Relaxed structures from a DFT study of O on P's site next to S on P's site in GaP (F-43m)

They can include metastable forms, forms that only their symmetry keeps from distorting, and reference structures, such as a clean host or a free molecule. Many lattices were held, and may come from another functional. Learned potentials proposed many of the starting structures, and made any amorphous part.

A supercell with the defect (108 Ga, 1 O, 106 P and 1 S atoms, charge +1, net moment 1 μB), relaxed in HSE06:
216
Lattice="0 0 16.3558 0 16.3559 0 -16.3559 0 0" pbc="T T T"
Ga -8.173 2.732 0.001
Ga -2.723 2.741 0.004
Ga -10.899 5.461 0
Ga -5.447 5.461 0.007
Ga 0 5.463 0.001
Ga -13.631 8.182 0.004
Ga -8.171 8.188 0.007
Ga -16.349 10.906 0.022
Ga -10.91 10.907 0.008
Ga -8.175 13.625 0.002
Ga -5.465 16.354 0.002
Ga -2.719 8.226 0.055
Ga -5.398 10.912 0.052
P -14.991 12.297 1.346
S -1.35 15.049 1.306
P -14.986 1.375 1.364
P -9.531 1.366 1.364
P -4.085 1.356 1.354
P -12.264 4.097 1.366
P -6.808 4.09 1.367
P -1.363 4.097 1.365
P -14.996 6.821 1.368
P -9.539 6.825 1.369
P -4.082 6.825 1.374
P -12.284 9.552 1.373
P -6.8 9.552 1.375
P -9.54 12.266 1.366
P -12.25 15 1.356
P -6.813 14.988 1.368
P -1.358 9.615 1.452
P -3.995 12.273 1.467
Ga -13.606 0.008 2.709
Ga -16.354 2.741 2.722
Ga -10.894 2.733 2.725
Ga -5.452 2.722 2.733
Ga -13.631 5.459 2.729
Ga -8.173 5.458 2.73
Ga -2.727 5.455 2.734
Ga -10.914 8.185 2.73
Ga -5.442 8.186 2.734
Ga 0 8.178 2.733
Ga -13.651 10.922 2.73
Ga -8.179 10.905 2.732
Ga -10.901 13.629 2.727
Ga -5.455 13.628 2.728
Ga -8.175 16.353 2.731
Ga -2.757 0.031 2.76
Ga -0.021 13.583 2.773
Ga -2.628 10.972 2.956
P -6.784 1.329 4.094
P -12.261 1.369 4.086
P -1.344 1.355 4.082
P -14.993 4.091 4.09
P -9.535 4.093 4.094
P -4.088 4.084 4.09
P -12.296 6.843 4.095
P -6.809 6.82 4.095
P -1.367 6.816 4.097
P -9.544 9.542 4.091
P -4.086 9.54 4.126
P -15.078 9.615 4.091
P -12.273 12.27 4.086
P -6.809 12.261 4.095
P -3.995 14.889 4.083
P -14.991 15.01 4.059
P -9.54 14.99 4.09
O -1.651 11.941 4.415
Ga -8.169 2.707 5.449
Ga -2.726 2.72 5.448
Ga -10.92 5.461 5.45
Ga -13.68 8.224 5.449
Ga -10.909 10.906 5.45
Ga -0.209 10.956 5.4
Ga -2.628 13.4 5.383
Ga -13.651 13.626 5.433
Ga -16.349 16.334 5.449
Ga -10.91 16.348 5.449
Ga -5.398 16.304 5.444
Ga -13.634 2.721 5.45
Ga -5.461 5.44 5.455
Ga -0.005 5.451 5.453
Ga -2.747 8.149 5.476
Ga -8.188 8.171 5.455
Ga -5.474 10.881 5.475
Ga -8.179 13.623 5.451
P -15.078 12.265 6.741
P -1.358 14.903 6.741
P -4.076 1.344 6.805
P -14.999 1.352 6.81
P -9.542 1.353 6.81
P -12.273 4.086 6.811
P -6.818 4.075 6.816
P -1.364 4.081 6.812
P -15.002 6.821 6.811
P -9.551 6.812 6.817
P -4.106 6.793 6.831
P -12.282 9.549 6.807
P -6.834 9.526 6.83
P -1.401 9.525 6.831
P -4.086 12.23 6.816
P -9.544 12.265 6.814
P -12.284 14.983 6.804
P -6.8 14.98 6.804
Ga -13.68 10.906 8.132
Ga -2.719 16.301 8.13
Ga -10.903 2.724 8.172
Ga -5.449 2.711 8.173
Ga -0.002 2.718 8.174
Ga -8.184 5.446 8.177
Ga -2.729 5.439 8.183
Ga -13.633 5.455 8.173
Ga -10.917 8.18 8.175
Ga -5.464 8.167 8.189
Ga -0.003 8.177 8.179
Ga -8.188 10.901 8.184
Ga -2.747 10.88 8.207
Ga -10.914 13.626 8.17
Ga -5.442 13.621 8.17
Ga 0 13.623 8.178
Ga -8.171 16.348 8.167
Ga -13.631 16.351 8.174
P -1.367 1.332 9.511
P -12.268 1.36 9.534
P -6.815 1.354 9.537
P -14.998 4.089 9.534
P -9.544 4.085 9.54
P -4.091 4.076 9.542
P -12.273 6.815 9.54
P -6.825 6.807 9.549
P -1.37 6.816 9.54
P -15.002 9.544 9.535
P -9.551 9.539 9.543
P -12.296 12.26 9.513
P -6.809 12.261 9.535
P -1.367 12.259 9.539
P -14.996 14.988 9.535
P -9.539 14.986 9.531
P -4.082 14.982 9.531
P -4.106 9.525 9.563
Ga -10.899 0 10.895
Ga 0 -0.001 10.893
Ga -13.627 2.731 10.894
Ga -8.177 2.723 10.901
Ga -2.722 2.709 10.89
Ga -5.452 5.447 10.908
Ga -10.905 5.454 10.902
Ga -0.001 5.456 10.9
Ga -13.633 8.183 10.901
Ga -8.184 8.178 10.91
Ga -2.729 8.172 10.916
Ga -10.92 10.906 10.895
Ga -5.461 10.901 10.915
Ga -0.005 10.903 10.905
Ga -13.631 13.627 10.897
Ga -8.173 13.626 10.898
Ga -2.727 13.621 10.9
Ga -5.447 16.349 10.895
P -14.994 1.366 12.256
P -9.539 1.361 12.264
P -4.09 1.358 12.263
P -12.268 4.092 12.264
P -6.816 4.086 12.27
P -1.37 4.095 12.261
P -14.998 6.821 12.267
P -9.544 6.815 12.271
P -4.091 6.814 12.28
P -12.273 9.544 12.269
P -6.818 9.54 12.28
P -1.364 9.544 12.275
P -14.993 12.265 12.265
P -9.535 12.262 12.263
P -4.088 12.266 12.271
P -12.264 14.99 12.259
P -6.808 14.989 12.266
P -1.363 14.991 12.258
Ga -13.62 0.012 13.614
Ga -8.173 -0.001 13.624
Ga -16.347 2.744 13.612
Ga -10.899 2.731 13.624
Ga -5.449 2.727 13.629
Ga -13.627 5.461 13.625
Ga -8.177 5.455 13.632
Ga -2.722 5.465 13.647
Ga -10.903 8.183 13.632
Ga -5.449 8.183 13.645
Ga -0.002 8.181 13.638
Ga -13.634 10.906 13.635
Ga -8.169 10.906 13.649
Ga -2.726 10.908 13.635
Ga -16.354 13.634 13.614
Ga -10.895 13.631 13.622
Ga -5.452 13.623 13.634
Ga -2.723 16.352 13.615
P -12.261 1.367 14.989
P -6.813 1.364 14.992
P -1.376 1.384 14.971
P -14.994 4.1 14.989
P -9.539 4.092 14.995
P -4.09 4.093 14.997
P -12.268 6.822 14.995
P -6.815 6.819 15.001
P -1.367 6.845 15.024
P -14.999 9.545 15.003
P -9.542 9.546 15.003
P -4.076 9.551 15.012
P -12.261 12.27 14.986
P -6.784 12.262 15.026
P -1.344 12.273 15.001
P -14.986 14.991 14.981
P -9.53 14.991 14.99
P -4.085 15.001 15
Ga -10.888 0.007 16.349
Ga -16.296 0.081 16.275
Ga -13.62 2.742 16.344
Ga -13.606 13.646 16.348
Ga -2.757 13.595 16.324
